First-principles data

Pb3 S2 Se4 Sn3 in C2, No. 5, +1% (010) biaxial strain, out-of-plane dimension fixed
functional: DFT (r2SCAN)
mean distance to the nearest neighbour: 2.864 Å
shortest distance from S to its first shell of neighbours: 2.726 Å
longest distance from S to its first shell of neighbours: 3.279 Å